Calculated properties

At the PBE level, Li$_{3}$Ba$_{3}$Zn$_{2}$P$_{2}$(0001) surface [R3m, no. 160] shows a N$_{2}$ dissociation barrier starting from the gas-phase molecule (PBE) of 0.70 eV, a DFT-PBE activation barrier E$_{a}$ for N$_{2}$(ads) dissociation of 1.24 eV, a PBE TS energy for dissociative adsorption of N$_{2}$ of 0.70 eV, a PBE-calculated adsorption energy E$_{ad}$ for molecularly adsorbed N$_{2}$ of -0.54 eV and an adsorption energy of dissociated N$_{2}$ (neighboring fragments, PBE) of -0.65 eV.